Calculated properties

[PBEsol on r²SCAN geometries] molybdenum interstitial in amorphous GeSe, net charge +3, Fermi energy at midgap, cell average over ground-state sites (remark: not checked against measurements; a learned potential made the glass): solution energy (against bulk Mo) = 1.11 eV, solution energy (against a free Mo atom) = -6.01 eV
[r²SCAN-D4/SMD//B3LYP-D4 with 12 explicit outer waters] [RuO(OH)4](aq) + H3PO4(aq) = [RuO2(H2PO4)(OH)(H2O)](aq) + H2O, ligand, in any protonation state: phosphate (remark: not checked against measurements, and ωB97M-V/SMD's mean absolute error on binding constants is 2.5 log units; a structure keeps a stray imaginary mode; a closed shell was kept, though an open one is lower): log10 of the equilibrium constant at 25 °C = -2.8